Computed values

| crystal | symmetry | system | theory | remark | result |
|---|---|---|---|---|---|
| the gas-phase dissociative ionization e⁻ + ZnEtCl → ZnEt + Cl⁺ + 2 e⁻ | - | - | ωB97M-V//ωB97X-D3(BJ) | not checked against measurements | 0 K thermochemical threshold energy 17.65 eV |
| alpha-quartz SiO2 | - | carbon substitutional on silicon next to a boron substitutional on silicon, energetically preferred configuration in each charge state | HSE06 | the supercell may bias an open shell's anisotropy; not checked against measurements | dE_f/dε for biaxial strain in the (001) plane, tension positive, q = 0 67 meV/%; lowest slope of formation energy vs. tensile strain among defect orientations, uniaxial stress along [100], charge 0 -5 meV/%; rate of change of the formation energy with uniaxial-stress tensile strain along [100], q = 0, highest value over orientations 77 meV/% |
| GaInZnO4 | R3m | aluminum substitutional on gallium, 1 × 10²⁰ neutral defects per cm³, ordered configuration, averaged over crystal directions | PBEsol (partly with r²SCAN force constants) + T-matrix and Boltzmann transport | the same calculation in r2SCAN missed its lab check; the real, disordered material conducts heat much less well; probably a little high, from the phonon mesh | phonon thermal conductivity degradation (T = 300 K) 2.9 %; defect-induced thermal resistivity at 300 K 1.3 m K/kW |
| monoclinic HfO2 | P21/c | titanium substitutional on hafnium, charge -1, spin 1/2, about C1 symmetry, nucleus: O with 1 Ti at 2.03 Å and 2 Hf at 2.03 to 2.09 Å, 2.03 Å from the atom with the most spin | HSE06 | - | Fermi contact hyperfine coupling a_iso of ¹⁷O 4.50 MHz; ¹⁷O anisotropic hfi parameter (A∥ − a)/2 -1.92 MHz; C_Q(¹⁷O) -1.10 MHz; quadrupole asymmetry parameter 0.79; N↑ − N↓ in the atom's Voronoi cell 0.013 electrons; integrated s spin density inside the atomic PAW sphere -0.001 electrons |
| SiCl2(ads) on clean Ir(111) | - | coverage 0.98 per nm², reacted: split into SiCl (on Ir) and Cl (on Ir), 1 Si-Cl bond opened | rev-vdW-DF2 | the same calculation in r2SCAN+rVV10 missed its lab check; other products may be lower | reactive adsorption energy E_ads vs. gas-phase adsorbate (more negative = stronger binding) -3.56 eV |
| the gas-phase dissociative electron attachment e⁻ + AlMe2(NSi2H6) → AlMe2⁻ + NSi2H6 | - | - | PBE0-D3(BJ)//ωB97X-D3(BJ) | not checked against measurements | 0 K thermochemical threshold energy 3.98 eV |
| SnS-type SnSe monolayer | - | biaxial strain ε = +1%, relaxation started from a polar configuration | HSE06 on r²SCAN+rVV10 geometries | not checked against measurements | valence band maximum relative to the vacuum above (at 0.78 of the way from Γ to X) -4.860 eV; E_CBM at wave vector 0.80 × ΓY w.r.t. the vacuum above the top surface -3.120 eV |
| dissociative attachment process e + CuBr2 → Br⁻ + CuBr in the gas phase | - | - | r²SCAN-D4//ωB97X-D3(BJ) | not checked against measurements; the double hybrid and the other functionals disagree | 0 K thermochemical threshold energy -0.53 eV |
| amorphous indium gallium zinc oxide with an atomic ratio of In:Ga:Zn = 2:1:1 | - | Zn atom (neighbours O at 1.84, 1.89 and 1.96 Å; nearest metal Ga at 3.03 Å), sample 6, generated by quenching, no defect introduced | LAK ΔSCF on r²SCAN geometries | not checked against measurements; a learned potential made the glass | Zn 2p XPS binding energy shift vs. the mean over Zn atoms in the defect-free film 0.45 eV |
| reaction of adsorbed AlH(CH3)2Cl with adsorbed TiCl3 to give adsorbed Al(CH3)2Cl and adsorbed TiHCl3 on Al-terminated γ-TiAl(110) | - | - | harmonic transition-state theory on rev-vdW-DF2 | this method missed its lab check on barriers; the barrier may be far too high, as the path may not begin at the reactant's lowest pose; the path may not begin at the reactant's pose; no saddle, as the path falls straight to the products | lg(k_rev/s⁻¹) at 300 °C, site-normalised, unit coverages 4.4 |
| Ba2Cu3P4 | Ibam | r2SCAN structure, axes c < a < b | PBEsol | - | average carrier speed at the Fermi level 4.92 ×10⁵ m/s |
| hydroxylated α-Al2O3(0001) (15.3 bridging OH/nm²) | - | F atom (in F5W; bonded to W; accepting an H bond from O; one of 4 alike) of the adsorbed product of the step O-H* + WF6 → O-WF5* + HF, θ = 0.73 nm⁻² | r²SCAN on r²SCAN+rVV10 geometries | the product may have lower forms | net Bader charge of the fluorine atom in the ground state -0.64 e; net Bader charge of the core-ionized fluorine atom, core-hole charge included 0.04 e; Bader electrons gained by the adsorbate upon core-hole creation (overestimates the charge transfer) 0.19; range of initial-state F 1s core-level shifts among like atoms (max − min) 0.09 eV |